First-principles data

Q: What does r2SCAN give for a (013) slab of ZrRhP (Pnma)?
A: The work function φ is 3.87 eV.

Task: estimate the r2SCAN result for Mn2CoB2 (P4/mbm).
Answer: maximum on-site magnetic moment 2.79 μB, μ0M 1.78 T, absolute DOS spin polarization at EF 47 % and ferromagnetic stabilization energy relative to the lowest competing magnetic order 95 meV per magnetic atom